Calculated properties

| compound | symmetry | case | theory | result |
|---|---|---|---|---|
| BaTm2Se4 | Pnma, #62 | - | r2SCAN+rVV10 | elastic shear modulus 33 GPa; Young's modulus 84 GPa |
| Ba2Sc2(B2O5)(BO3)2 | C2/c, #15 | - | r2SCAN with spin-orbit coupling, ΔSCF scaled to measurement | A-band energy E_A of Pb²⁺ in absorption 5.05 eV |
| MgGe2Si6Se2 | P-3m1, #164 | - | r2SCAN+rVV10 | surface energy weighted by Wulff facet area fractions 1.27 J m-2; area fraction of the dominant facet family in the Wulff shape 33 %; ECS flatness 1; elongation of the Wulff shape 1.21; Wadell sphericity of the Wulff polyhedron 0.95; E_f of a 5 nm nanoparticle -0.105 eV atom⁻¹ |
| ordered Ba1.5Sr0.5Si | P21/m, #11 | (100) facet | r2SCAN | r2SCAN molecular adsorption energy of NH3 -0.58 eV |